Computed values

DFT-r2SCAN run on amorphous InGaZnO4 generated with a cooling rate of 3 K/ps, O atom (bonded to 1 Ga and 2 Zn; 2.87 Å from the defect) at an O vacancy holding one H (charge +1; as H on metal; the missing O was bonded to 1 Ga and 3 Zn; nearest metals Ga at 1.8 Å, Zn at 1.9 Å, Zn at 2.9 Å, Zn at 3.1 Å and Ga at 3.3 Å) (remark: not checked against measurements; a learned potential made the glass; includes a lasting rearrangement of the glass; without the cell's charged background, about 0.2 eV higher per unit of positive charge; with the core hole its sign may differ) finished: initial-state O 1s binding-energy shift (relative to its element's mean in the defect-free film) = 0.01 eV, initial-state O 1s binding-energy shift (relative to the same atom without the defect) = 0.13 eV